DFT results

Task: estimate the PBEsol result for the (100) surface of CaLaAlO4 in I4mm (7.4 Å film).
Answer: electron affinity 1.49 eV

Task: estimate the PBE+D3(BJ) result for the (010) surface of Mg2ZnO3 (magnesium zinc oxide) in C2/m, no. 12 (4.5-Å-thick slab).
Answer: electron affinity 4.17 eV

Task: estimate the LDA result for the (010) surface of B4N3P in Cm (6.8 Å film).
Answer: electron affinity 3.87 eV

Q: What does r²SCAN+D3(BJ) give for a (10-10) film of SiO2 (about 7 Å thick, with S for the outermost O)?
A: The electron affinity is 5.09 eV.